| Crystal | System | Functional | Remark | Result |
|---|---|---|---|---|
| one Ar atom on free-standing monolayer 1H-MoS2 with a vacancy of one Mo and three of its S neighbours (cut from the upper face) | in its physisorption well on the way out below | HSE06-D3(BJ) on r2SCAN+rVV10 geometries | the defect has reconstructed, with an atom moved to another site | theoretical Γ-point energy gap Eg in a supercell with 77 sheet atoms 1.44 eV |
| one C atom on a free-standing h-BN sheet, one layer thick, with a Stone–Wales bond-rotation defect | landing site on approach from the lower side, the relaxed defect's two faces being inequivalent (one labelled upper) | r2SCAN+rVV10 | bonds of the sheet break open; the atom heals the defect | theoretical Γ-point energy gap Eg in a supercell with 72 sheet atoms 1.71 eV |